1. C15H17CuN5O in P21: HSE06 sizes of the largest moments within atomic spheres (Cu) 0.67 μB
2. CsAgTcCl6 in P-31c: r2SCAN+rVV10 field gradient Vzz (Tc) -0.121 ×10²¹ V/m², field gradient's asymmetry (Tc) 0.05, quadrupole coupling size (Tc) 0.378 MHz, highest NQR line (Tc) 0.063 MHz, field gradient Vzz (Cl) 14.4 ×10²¹ V/m², field gradient's asymmetry (Cl) 0.33